First-principles data

Mn5Ge3 in P6_3/mcm, absolute temperature 300 K / DFT-r2SCAN (remark: metallic, and in good metals electrons carry most of the heat; the lattice part leaves out scattering by electrons, so may be too high) / κe at room temperature (Wiedemann–Franz, PBEsol): 7.7 W/m·K / phononic part of the thermal conductivity for heat flow along the crystallographic a axis: 4.5 W/m·K / lattice thermal conductivity κl in the b direction: 4.5 W/m·K / lattice thermal conductivity along the c axis: 7.1 W/m·K
cubic cesium potassium antimonide / r2SCAN + SOC / intrinsic Seebeck coefficient at 900 K: -602 μV K⁻¹
NaLiYb2F8 in Cmcm / DFT-r2SCAN (remark: without LO-TO splitting) / maximum zone-center phonon frequency (no LO-TO splitting): 580 cm⁻¹
NaCeSe2 in R-3m / DFT-HSE06 / ε_inf: 5.30 / optical index n: 2.30 / birefringence: 0.253 / sub-bandgap reflectance: 0.155 / αel: 15.4 Å³ per formula unit
potassium tetrabromoplatinate(II) in P4/mmm, absolute temperature 300 K / r2SCAN+rVV10 / frequency ω at which the normalized cumulative κL of 100 nm grains reaches 50%: 30 cm⁻¹ / frequency ω at which the normalized cumulative κL of 100 nm grains reaches 90%: 97 cm⁻¹
langasite-type Ba3Zn3(TeO6)(PO4)2 / DFT-r2SCAN / ε_inf: 3.14 / ionic dielectric constant ε_ion: 8.77 / optical index n: 1.77 / birefringence: 0.018 / sub-bandgap reflectance: 0.078 / αel: 32.8 Å³ per formula unit
magnesium orthosilicate in P-3m1, absolute temperature 600 K / DFT-r2SCAN / frequency ω at which the normalized cumulative κL of 100 nm grains reaches 50%: 152 cm⁻¹ / frequency ω at which the normalized cumulative κL of 100 nm grains reaches 90%: 469 cm⁻¹
Cu3POSe3 in Cm / DFT-r2SCAN / maximum polar-mode LO frequency ωLO: 1019 cm⁻¹